Cs2TeF6 (P-3m1) by r2SCAN => heat of formation -2.63 eV atom⁻¹
Dy$_{2}$O$_{3}$ (R$\bar{3}$c) by r2SCAN => heat of formation -3.86 eV atom⁻¹; vs expt.: Dy2O3 (Ia-3): formation enthalpy -1863.1 kJ/mol (298 K)
Ca$_{2}$Pt$_{2}$Bi (C2/c) by r2SCAN => heat of formation -0.93 eV atom⁻¹
PrIrGe$_{2}$ (Immm) by r2SCAN => heat of formation -0.85 eV atom⁻¹